At the r2SCAN meta-GGA level, a neutral Sr vacancy defect (Vac_{Sr}) in monoclinic O6 Sn1 Sr2 Ti1 (space group C2/m) (30-atom cell) shows a maximum atom-resolved spin moment of 0.177 Bohr magnetons.
At the r2SCAN meta-GGA level, a (11-20) slab of trigonal C2 Ge1 Sn3 (space group P3m1) (7.5 Å film) (remark: doubtful: it includes the strain energy of another functional's geometry) shows a surface formation energy of 0.9 J/m^2.
At the MACE-MPA-0 (machine-learned potential) level, the (010) surface of Sr3P4 (space group Fdd2) (4.3 Å film) shows a surface formation energy of 0.6 J/m^2.
At the PET-OMAD-S (machine-learned potential) level, cubic Hg4 S3 Se1 (space group P-43m) shows a mixing energy relative to HgS and HgSe in the F-43m structure of 3.534 meV per atom.
According to DFT-LDA, hexagonal N1 W1 (space group P63mc) has a density of states within about 0.4 eV of the Fermi energy of 0.640 states/eV per atom.
According to DFT (PBEsol), MnAu2 (space group I4/mmm) has a magnetic moment per atom of 1.3 Bohr magnetons per atom. As measured, MnAu2 (I4/mmm) has a saturation moment per atom of 1.16 μB (in a saturating field, field-induced ferromagnetic state, above 20 kOe).
At the r2SCAN meta-GGA level, a (0001) slab of hexagonal WSi2 (6.6 Å film) (remark: doubtful: it includes the strain energy of another functional's geometry) shows a surface formation energy of 2.1 J/m^2.
According to PBE+D3(BJ), a neutral S vacancy defect (Vac_{S}) (next to 2 Hf and 1 Ta) in monoclinic Hf1 S8 Ta2 Zr1 (space group P2/m) (24-atom cell) has a density of states within about 0.4 eV of the Fermi energy of 0.470 states/eV per atom.
At the SevenNet-0+D3(BJ) (machine-learned potential) level, a sheet of MoSeTe (space group R3m) (2 layers) shows a cleavage energy of 0.6 J/m^2.
At the DFT (PBE) level, neutral antisite Co on the Si sublattice (Co_{Si}) (next to 4 Ni) in orthorhombic Co1 Ni3 Si8 (space group Pmmm) (24-atom cell, from the pure elements) shows a defect formation enthalpy ΔHf of 0.5 eV.
According to PET-OMat-S (machine-learned potential), Mg substituting for In (next to 4 As) in In2Ga4P3As3 (space group P3m1) (1 in 6) has a ΔE_sub of -0.4 eV.
According to DFT (PBE), a (0001) slab of rhombohedral In (space group R-3m) (9.8 Å film) has a density of states within about 0.2 eV of the Fermi energy of 0.514 states/eV per atom.
At the r2SCAN meta-GGA level, a substitutional Sb impurity at the Ta site (Sb_{Ta}) in trigonal N4 Nb2 Ta1 Zr1 (space group P3m1) (1 in 4) (remark: doubtful: it includes the strain energy of another functional's geometry) shows a ΔE_sub of 6.6 eV.
According to MACE-MPA-0 (machine-learned potential), the (100) surface of TaIrSi2 (space group Pmn21) (4.1 Å film) has a surface formation energy of 1.2 J/m^2.
According to PBEsol+D3(BJ), the (110) surface of 3C-SiC (space group F-43m) (10.8 Å film, hydrogen-capped) has an ionization potential of 5.1 eV.
According to PBE0, a substitutional As impurity at the S site (As_{S}) (next to 3 Cd and 1 Zn) in trigonal Cd2 S2 Se1 Zn1 (space group P3m1) (12.5% As) (remark: doubtful) has a M_tot per cell of 1 Bohr magnetons.
At the PW91 level, a (111) slab of L12 Au3Li (6.9 Å film) (remark: doubtful: it includes the strain energy of another functional's geometry) shows a surface formation energy of 0.7 J/m^2.
According to DFT (PBE), the (100) surface of TiWNi4 (space group C2/m) (3.9 Å film) has a calculated energy band gap of 0.0 eV.
According to DFT (PBEsol), a (001) slab of body-centered cubic Mo (6.3 Å film) (remark: doubtful: it includes the strain energy of another functional's geometry) has a surface formation energy of 3.5 J/m^2. Experimentally, Mo (bcc, Im-3m) has a mean surface energy of 2.2 J/m².
At the r2SCAN meta-GGA level, monoclinic In3 O6 Sc1 (space group Cm) (remark: doubtful) shows a reciprocal of the direction-averaged inverse hole effective mass of 2.071 mₑ.
According to DFT (PBE), the (001) surface of TiO2 (space group Pnma) (18.1 Å film) has an average nearest-neighbour interatomic distance of 1.852 Å, a z_max − z_min of the slab's atomic positions of 16.83 Å and a minimum distance between any two atoms of 1.793 Å.
According to DFT (PBEsol), a (100) slab of orthorhombic Al2 As1 Ga1 Sb2 (space group Imm2) (8.5 Å film) has a surface formation energy of 0.6 J/m^2.
At the DFT-LDA level, the (110) surface of Mn3Al (space group Fm-3m) (4.0 Å film) (remark: not the ground state; doubtful) shows a work function of 4.8 eV.
According to DFT (PBEsol), Sn3SiC4 (space group P-43m) has a reciprocal of the direction-averaged inverse hole effective mass of 0.502 mₑ.